Simulation summary

| crystal | symmetry | system | functional | defect formation energy [eV] |
|---|---|---|---|---|
| Ga₃BAs₄ | P4̄3m, No. 215 | Bᵢ (q = 0) center, 32-atom supercell, referenced to the pure elements | DFT (PBE) | 2.44 |